{"compound": "Ba2AlBiO6", "space_group": "Fm-3m", "method": "DFT (PBEsol)", "remark": "without LO-TO splitting", "top optical phonon [cm⁻¹]": 675}
{"compound": "CdAu2Sn", "space_group": "Fm-3m", "method": "mBEEF", "density of states within about 0.2 eV of the Fermi level [states/eV per atom]": 0.349, "mean Fermi velocity [10⁵ m/s]": 11.62}
{"compound": "cubic Ag4Si", "space_group": "Im-3m, #229", "method": "hybrid DFT (HSE06)", "volume [Å³ per atom]": 20}
{"compound": "trigonal Cd5BeSe2Te4", "space_group": "P3m1, #156", "method": "DFT (r2SCAN)", "lowest optical phonon at the zone centre (negative if imaginary) [cm⁻¹]": 19.96, "mean lattice thermal conductivity at 300 K [W/(m K)]": 3.194, "lattice thermal conductivity across the c axis at 300 K [W/(m K)]": 3.429, "mean lattice thermal conductivity at 300 K with a single isotope of each element [W/(m K)]": 3.240}
{"compound": "tetragonal ordered AlAs0.25Sb0.75", "space_group": "I-42m, #121", "method": "DFT (r2SCAN)", "mean electron mass [electron masses]": 0.25}
{"compound": "α-tellurium(IV) oxide", "method": "DFT (r2SCAN)", "static permittivity": 21, "lab value": "static permittivity = 23.44 (single crystal)"}
{"compound": "rhombohedral CrPbF6", "space_group": "R-3, #148", "method": "optB86b-vdW", "density of states within about 0.2 eV of the Fermi level [states/eV per atom]": 0.868, "spin polarisation near the Fermi level [%]": 100, "largest spin moment on one atom [μB]": 1.920}
{"compound": "trigonal ordered Sn0.5Ge0.25Si0.25", "space_group": "P3m1, #156", "system": "under biaxial strain of +1.5% in the (11-20) plane", "method": "HSE12s", "density of states within about 0.2 eV of the Fermi level [states/eV per atom]": 0.143}
{"compound": "trigonal Hf2SSe2Te", "space_group": "P3m1, #156", "method": "rVV10", "volume [Å³ per atom]": 26}
{"compound": "triclinic ZnPSe2S", "space_group": "P-1, #2", "method": "r²SCAN+D3(BJ)", "remark": "without LO-TO splitting", "top optical phonon [cm⁻¹]": 553}
{"compound": "rhombohedral ordered In0.4Al0.6N", "space_group": "R-3m, #166", "system": "-1% uniaxial deformation along [11-20]", "method": "DFT (r2SCAN)", "lattice constant c [Å]": 37.71, "density [g/cm³]": 6.361, "mean distance to the nearest neighbour [Å]": 2.101, "shortest distance from In to its first shell of neighbours [Å]": 2.269, "longest distance from In to its first shell of neighbours [Å]": 2.281, "mean transverse strain [%]": 0.235}
{"compound": "Al3BN2P2", "space_group": "P-4m2", "method": "LAK", "calculated smallest direct gap [eV]": 1.113}
{"compound": "monoclinic CdSbO2F", "space_group": "P21/m, #11", "system": "under biaxial strain of +1% in the (100) plane", "method": "RS-DDH", "calculated smallest direct gap [eV]": 3.943}
{"compound": "rhombohedral caesium niobate", "space_group": "R3m, #160", "method": "DFT (LDA)", "energy of formation [eV per atom]": -2.7}
{"compound": "orthorhombic Al4P2AsSb", "space_group": "Amm2, #38", "method": "DFT (PBEsol)", "energy of formation [eV per atom]": -0.4}
{"compound": "orthorhombic NdSF", "space_group": "Cmme, #67", "method": "hybrid DFT (HSE06)", "calculated band gap [eV]": 2.1, "lab value": "NdSF (tetragonal, PbFCl type, P4/nmm): optical gap = 2.6 eV (diffuse reflectance)"}
{"compound": "rhombohedral InSc3Zn2O8", "space_group": "R-3m, #166", "system": "at the lattice parameters of Zn2Al3InO8", "method": "WC", "calculated smallest direct gap [eV]": 3.182}
{"compound": "tetragonal Ni2PdMoGe2", "space_group": "P4mm, #99", "system": "-1% uniaxial deformation along [001]", "method": "DFT (r2SCAN)", "lowest optical phonon at the zone centre (negative if imaginary) [cm⁻¹]": 98.24}
{"compound": "Ta3NbAs4O4", "space_group": "P1", "method": "DFT (r2SCAN)", "density of states within about 0.4 eV of the Fermi level [states/eV per atom]": 0.336}
{"compound": "rhombohedral Pb3ZnS3Se", "space_group": "R3m, #160", "method": "r²SCAN+rVV10+SOC", "remark": "doubtful: the gap is so narrow that the bands may be inverted", "hole mass (harmonic mean over directions) [m_e]": 0.343}
{"compound": "tetragonal HfZr3CN3", "space_group": "I4mm, #107", "method": "hybrid DFT (HSE06)", "energy of formation [eV per atom]": -1.7}
{"compound": "orthorhombic nickel monosilicide", "space_group": "Pnma, #62", "system": "under biaxial strain of +4.5% in the (001) plane", "method": "PET-OMat-S (machine-learned potential)", "energy relative to the unstrained cell [meV/atom]": 32.60, "mean in-plane stress, positive in tension [GPa]": 8.791}
{"compound": "HfTiCSb", "space_group": "P63mc", "method": "DFT (r2SCAN)", "volume [Å³ per atom]": 16}
{"compound": "trigonal Al2InNAs2", "space_group": "P3m1, #156", "method": "SCAN", "remark": "doubtful: it includes the strain energy of another functional's geometry", "energy of formation [eV per atom]": -0.4}